Computed values

compound; symmetry; system; theory; remark; specific surface energy [J/m²]; lab value
CoNiSi4 (cobalt nickel silicide); R-3m, no. 166; (11-20) facet, t_film = 5.7 Å; PBE; doubtful: it includes the strain energy of another functional's geometry; 1.59; -
alpha-Al; -; (001) facet, t_film = 10.0 Å; SevenNet-l3i5 (machine-learned potential); -; 0.78; Al (Fm-3m): mean surface energy 1.14 J/m² (in ultra high vacuum or helium)
ordered BiSbSe1.5Te1.5; Cm, no. 8; (010) facet, t_film = 6.3 Å; LDA; -; 0.55; -
InBP2; P3m1; (11-20) surface, 5.4 Å film; PET-OMat-S (machine-learned potential); -; 0.21; -
tetragonal rutile VO2; -; (001) facet, t_film = 8.2 Å; revPBE; doubtful: it includes the strain energy of another functional's geometry; 0.71; -
CsCl-type LiHg; -; (110) facet, t_film = 9.2 Å; MACE-MPA-0 (machine-learned potential); -; 0.51; -
CoCu2; I4/mmm; (100) surface, 6.1 Å film; WC; doubtful: it includes the strain energy of another functional's geometry; 2.15; -
MgCdZnTe3; P63mc; (10-10) surface, 7.7 Å film; revPBE; doubtful: it includes the strain energy of another functional's geometry; 0.19; -
HfSiC2; P3m1, no. 156; (11-20) facet, t_film = 8.3 Å; PBEsol; doubtful: it includes the strain energy of another functional's geometry; 1.63; -
hcp Cd; P63/mmc; (10-10) surface, 15.2 Å film; CHGNet 0.3.0 (machine-learned potential); -; 0.20; Cd (phase not stated): mean surface energy 0.67 J/m² (573 K)
TaAs (tantalum arsenide); I41md, no. 109; (100) facet, t_film = 3.4 Å; PBE; doubtful: it includes the strain energy of another functional's geometry; 1.61; -
rutile-type SiO2; -; (001) facet, t_film = 9.4 Å; SevenNet-l3i5+D3(BJ) (machine-learned potential); -; 2.97; SiO2 (amorphous): mean surface energy 0.27 J/m² (surface enthalpy)
CsCl-type CsH; Pm-3m; (110) surface, 5.4 Å film; PBE+D3(BJ); doubtful: it includes the strain energy of another functional's geometry; 0.23; -
LiNiO2 (lithium nickel oxide); C2/m, no. 12; (100) facet, t_film = 7.1 Å; LDA; doubtful: it includes the strain energy of another functional's geometry; 1.65; -
PtPdGe2; Pmn21; (010) surface, 17.4 Å film; PBE; -; 1.29; -
ferroelectric LiTaO3; R3c; (11-20) surface, 5.2 Å film; r2SCAN; doubtful: it includes the strain energy of another functional's geometry; 1.21; -